Calculated properties

A surface Ti atom (bonded to 8 Si, and to Br of the adsorbate; 0.1 Å above the adsorbate-free surface's top heavy atom) beside reacted HBr (split into Br (on Ti) and H (on Si and Ti)) on bare, unpassivated (001) surface of the C54 polymorph of TiSi2 (θ = 0.64 nm⁻²) was studied in r2SCAN+rVV10 (remark: the thin slab distorts; the surface is metastable, as it has a lower form; other products may be lower), where its shortest bond length Ti-Si equals 2.62 Å, its longest bond length Ti-Si equals 2.99 Å and its bond length Ti-Br (to the adsorbate) equals 2.43 Å.